Computed values

Compound & Symmetry & Method & Result \\
\hline
Sc$_3$Zr$_2$TiN$_6$ & C2/m & r²SCAN & shear modulus of elasticity 177 GPa; modulus of elasticity 425 GPa; Poisson ratio (ν) 0.20; density 5.51 g/cm³; bulk modulus B 239 GPa; universal elastic anisotropy (A$_U$) 0.01 \\
Cs2TlI5 & I4mm & r2SCAN + spin-orbit coupling & valence-band spin splitting 110 meV; valence-band spin-splitting strength α$_v$ 0.72 eV Å; conduction-band spin splitting Δ$_c$ 0.00 meV; conduction-band spin-splitting coefficient α 0.16 eV Å \\